Calculated properties

crystal; space group; case; theory; remark; result
FE BaTiO3 (tetragonal, P4mm, (001) orientation) contacted on both sides by TiN(001) electrodes shorted together; -; 16 cation planes thick, ending in TiO2 below and BaO above, rock-salt TiN strained to fit the film, abrupt single-domain model, polarized away from the top interface, planes counted from the interface that the polarization points away from; r2SCAN+rVV10; "not checked against measurements; the electrode is strained by up to 6.1%"; "g(EF) for cation layer 13 0.0082 per eV per cation; g(EF) for cation layer 14 0.66 per eV per cation; g(EF) for cation layer 15 0.0073 per eV per cation; g(EF) for cation layer 16 0.33 per eV per cation"
pair of bare Ru(0001) and, as its reference, amorphous SiO2 with 4.1 OH/nm²; -; "initial uptake of bis(cyclopentadienyl)ruthenium after the inhibitor bis(dimethylamino)dimethylsilane (100 Pa; a full layer wherever it stays), precursor gas at 10 Pa"; transition-state theory on optB88-vdW//r2SCAN+rVV10 (no better than guessing on published processes); "r2SCAN+rVV10 missed its lab check on sticking probabilities; first steps on ideal surfaces, not a film's selectivity; one patch of a glass that a learned potential made; the slab has a lower form; this approach missed its lab check on selectivity; uptake on Ru(0001) may be too high; uptake on SiO2 may be too high"; "decadic logarithm of the uptake rate ratio r(Ru(0001))/r(SiO2) at 150 °C 11.4; decadic logarithm of the uptake rate ratio r(Ru(0001))/r(SiO2) at 250 °C 8.5; decadic logarithm of the uptake rate ratio r(Ru(0001))/r(SiO2) at 350 °C 6.9"
bare Ru(0001); -; C atom (bonded to 2 O and C) of intact adsorbed acetic acid, coverage 0.99 per nm²; r2SCAN ΔSCF on r2SCAN+rVV10 geometries; not checked against measurements; "C 1s binding energy shift with respect to C bound to 2 O and another C in gaseous AcOH (adsorbate-free surface's work function added) -2.59 eV; initial-state term of ΔEB(C 1s) relative to C bonded to 2 O and C in gaseous AcOH (adsorbate-free work function φ added to the surface EB) 1.62 eV; screening contribution to the C 1s binding energy shift with respect to C bound to 2 O and C in gaseous AcOH (adsorbate-free surface work function added) -4.21 eV"
F on O's site in amorphous In-Ga-Zn oxide (In:Ga:Zn = 2:1:1); -; at an O site originally bonded to Ga at 1.83 Å, Ga at 1.88 Å, In at 2.12 Å; HISS; "a learned potential made the glass; not checked against measurements; one site in one model"; "energy of reaction of ½F2 with the oxygen vacancy of charge 0 to give a filled site of charge +1 (Fermi level at the bottom of the conduction band, negative if energetically favourable) -4.30 eV; energy of reaction of ½F2 with the oxygen vacancy of charge +2 to give a filled site of charge +1 (Fermi level at the bottom of the conduction band, negative if energetically favourable) -4.28 eV"
monoclinic InGaZnO4; P2/m; (Zn(Ga) + H(i)) complex, Ga and Zn ordered in rows, charge +1, spin 1/2, about C1 symmetry, nucleus: Ga with 5 O at 1.85 to 2.14 Å, 1.94 Å from the atom with the most spin; r2SCAN on HSE06 geometries; "the isotropic part lacks core polarization; in a test radical the isotropic part was over 25% off the all-electron value"; "A_iso(⁶⁹Ga) -53.4 MHz; ⁶⁹Ga anisotropic hyperfine parameter b (A∥ = a + 2b) 0.58 MHz"
methylated amorphous SiO2 with 2.8 Si-CH3/nm² and 1.4 OH/nm² (model of SiOCH); -; "reaction [C4H11O3Si]* + Ru(tmm)(CO)3 → [C4H11O3Si]Ru(tmm)(CO)2* + CO (Ru(tmm)(CO)3 = tricarbonyl(trimethylenemethane)ruthenium) at a full inhibitor layer of butyltrihydroxysilane (bound by Si(nBu)(OH)3 → SiC4H11O3* + H*; 2.8 per nm²), less one molecule per cell,, in-plane cell area 1.45 nm²"; ωB97M-V//r2SCAN+rVV10; "not checked against measurements; an unconfirmed saddle; one patch of a glass that a learned potential made; the slab may have a lower form"; "transition-state energy referenced to the reactants at infinite separation 1.09 eV; activation barrier from the adsorbed state 1.95 eV"
Si; -; Rh(i) defect, N↑ − N↓ equivalent to 2 μB at q = +1 and 1 μB at q = 0; DD-r2SCAN; such values missed their lab check; "relaxation energy in charge state +1, from the equilibrium geometry of charge state 0 0.06 eV; SHR in charge state +1, from the geometry of charge state 0 4.1; effective mode energy in charge state +1, one-dimensional +1/0 configuration coordinate 15 meV; relaxation energy in charge state 0, from the equilibrium geometry of charge state +1 0.03 eV; SHR in charge state 0, from the geometry of charge state +1 2.6; effective mode energy in charge state 0, one-dimensional +1/0 configuration coordinate 11 meV"
gas-phase dissociative electron attachment e⁻ + CH2(SiMe3)2 → (CH3)2SiCH2Si(CH3)3⁻ + CH3; -; parent molecule: bis(trimethylsilyl)methane; ωB97M-V//ωB97X-D3(BJ); not checked against measurements; thermochemical threshold Eth(0 K) 2.91 eV
gaseous GeF2; -; name: difluorogermylene; ωB97M-V//ωB97X-D3(BJ); -; "contribution of germanium 4s atomic orbitals to the molecular orbital that loses an electron on vertical ionization 42 %; contribution of fluorine 2p atomic orbitals to the molecular orbital that loses an electron on vertical ionization 39 %; contribution of germanium 4p atomic orbitals to the molecular orbital that loses an electron on vertical ionization 15 %; RMS radius of the orbital vacated by vertical ionization 1.6 Å"
Mg-doped rutile TiO2 with 1 Mg replacing Ti and 1 O vacancy per 12 formula units; -; unstressed, most stable arrangement identified, Pm space group; HSE06 on r2SCAN+rVV10 geometries; not checked against measurements; calculated E_gap 3.58 eV
bare W(110) slab; -; "reaction Hf(NMe2)4 → C8H23HfN4* + H* (by C-H scission; Hf(NMe2)4 = tetrakis(dimethylamido)hafnium) at a full inhibitor layer of 3-hexyne (bound by hexyne → C6H9* + ½ H2; 3.4 per nm²), less one molecule per cell,, surface cell area 1.48 nm², p = 10 Pa"; transition-state theory on optB88-vdW//r2SCAN+rVV10; "not checked against measurements; with estimated vibrations"; "Arrhenius activation energy referenced to the adsorbed state at 250 °C 0.72 eV; decadic logarithm of the rate coefficient in s⁻¹ for reaction out of the adsorbed state at 250 °C 1.6; lg(k_rev/s⁻¹), T = 250 °C 7.8; log10 of the fraction of impinging molecules that react at 250 °C -8.4"
bixbyite In2O3; -; P(O) defect, N↑ − N↓ equivalent to 1 μB at q = +2 and 0 μB at q = +1; HISS; "it has rearranged away from the named sites; one charge is never the lowest (negative U); such values missed their lab check"; "relaxation energy in charge state +2, from the equilibrium geometry of charge state +1 0.92 eV; SHR in charge state +2, from the geometry of charge state +1 28; effective mode energy in charge state +2, one-dimensional +2/+1 configuration coordinate 28 meV; relaxation energy in charge state +1, from the equilibrium geometry of charge state +2 0.98 eV; SHR in charge state +1, from the geometry of charge state +2 28; effective mode energy in charge state +1, one-dimensional +2/+1 configuration coordinate 30 meV"
YCp3 adsorbed on bare Cu(111); -; coverage 1.14 per nm², intact; r2SCAN+rVV10; -; "minimum C-Cu distance between adsorbate C and surface Cu 2.58 Å; largest change in yttrium-carbon bond length on adsorption -0.039 Å"
NiSi(010) (clean surface, Pnma indexing, b = shortest axis); -; "surface Si atom (bonded to 4 Ni and Si, and to O of the adsorbate; level with the adsorbate-free surface's top heavy atom) beside intact adsorbed iPrOH, adsorbate coverage of 0.89 per nm²"; RPBE ΔSCF on r2SCAN+rVV10 geometries; "its lab check passed, but had no case like this; the thin slab distorts; the surface is metastable, as it has a lower form"; "Fermi-referenced Si 2p3/2 XPS binding energy calibrated to a single measured peak 100.08 eV; Si 2p3/2 BE shift from the substrate signal 0.41 eV"
Nb on Hf's site in a stack of monoclinic HfO2(010) between TiN(001) electrodes; -; site in the monoclinic-phase HfO2 film with 7 O bonds, 3.1 Å from the electrode's outermost plane at interface 1, 9.4×10¹³ cm⁻²; DFT-r2SCAN; "one site in one model; includes another atom's leaving its site; includes a wider rearrangement of the stack; not checked against measurements"; formation energy at the electrode's Fermi level (against bcc Nb and hcp Hf) 3.04 eV
β-SiC; -; Er(Si) defect; r2SCAN with HSE06 band edges; this method missed its lab check; "highest stable charge state 1 e; lowest thermodynamically stable charge state -1 e"